[N12] Rb3NiH6 (space group Fm-3m) (remark: without LO-TO splitting): maximum zone-center phonon frequency (no LO-TO splitting) = 1612 1/cm
[PBEsol] cubic MgZrPdZn intermetallic (space group F-43m) (remark: without LO-TO splitting): maximum zone-center phonon frequency (no LO-TO splitting) = 264 1/cm
[PBEsol+D3] ZnAs2Te (space group R3m) (remark: without LO-TO splitting): maximum zone-center phonon frequency (no LO-TO splitting) = 267 1/cm
[PET-OMat-S (machine-learned potential)] cubic Y3FeSn intermetallic (space group Pm-3m) (remark: without LO-TO splitting): maximum zone-center phonon frequency (no LO-TO splitting) = 170 1/cm
[PBEsol] SiGeO4 (space group Cmmm) (remark: without LO-TO splitting): maximum zone-center phonon frequency (no LO-TO splitting) = 872 1/cm
[PBEsol] orthorhombic ScRhGa intermetallic (space group Pnma) (remark: without LO-TO splitting): maximum zone-center phonon frequency (no LO-TO splitting) = 264 1/cm
[GAM] trigonal LiGeBiS3 (space group P3m1) (remark: without LO-TO splitting): maximum zone-center phonon frequency (no LO-TO splitting) = 283 1/cm
[PET-MAD-S 1.6 (machine-learned potential)] tetragonal strontium zinc germanide (Sr2Zn3Ge5) (space group P-4m2) (remark: without LO-TO splitting): maximum zone-center phonon frequency (no LO-TO splitting) = 213 1/cm
[PBEsol] trigonal barium aluminum titanium oxide (BaAl2Ti2O8) (space group P-3) (remark: without LO-TO splitting): maximum zone-center phonon frequency (no LO-TO splitting) = 1003 1/cm
[PET-OMat-S (machine-learned potential)] trigonal Cu5Rh7 intermetallic (space group P3m1) (remark: without LO-TO splitting): maximum zone-center phonon frequency (no LO-TO splitting) = 248 1/cm
[MACE-MPA-0 (machine-learned potential)] tetragonal TiCaO3 (space group I4/mcm), uniaxial strain ε = -1.5% along [110] (remark: without LO-TO splitting): maximum zone-center phonon frequency (no LO-TO splitting) = 824 1/cm
[SevenNet-l3i5 (machine-learned potential)] rhombohedral Sn3WS4Se4 (space group R3m) (remark: without LO-TO splitting): maximum zone-center phonon frequency (no LO-TO splitting) = 315 1/cm